First-principles data

HSE03 predicts that an intermetallic Cr4Al(110) slab (I4/m) (slab thickness = 18.1 Å) has a work function of 3.95 eV.
r2SCAN gives the (100) surface of NiCu3 (I4/mmm) (7.1 Å film) a work function of 4.65 eV.
r²SCAN+rVV10 predicts that an intermetallic Ni3Cu7(110) slab (C2/m) (slab thickness = 10.2 Å) has a work function of 4.74 eV.
r2SCAN gives the (100) facet of ruthenium aluminum boride Ru3Al2B2 (Cmmm) (slab thickness = 7.6 Å) a work function of 4.41 eV.
HSE06 gives the (101) surface of Ta8Mo (I4/mmm) (12.3 Å film) a work function of 3.82 eV.
rev-vdW-DF2 gives the (100) facet of aluminum bismuth oxide AlBiO4 (Cmmm) (slab thickness = 13.0 Å) a work function of 7.30 eV.
PBEsol predicts that a slab cut parallel to the (110) plane of intermetallic MgZrZn2 (slab thickness of about 12 Å) has a work function of 4.36 eV.
BEEF-vdW gives the (110) surface of Co3Pt5 (P4/mmm) (7.6 Å film) a work function of 5.40 eV.